* MgO, Ga–H complex (Ga_Mg–H_i), charge -1, spin 1/2, about C3v symmetry, nucleus: Mg with 6 O at 2.01 to 2.12 Å, 4.29 Å from the atom with the most spin, mean of 3 alike: DD-PBE0 on HSE06 geometries (remark: this charge is never the stable one) ²⁵Mg nuclear quadrupole coupling constant -4.93 MHz, Voronoi spin population of the atom 0.009 electrons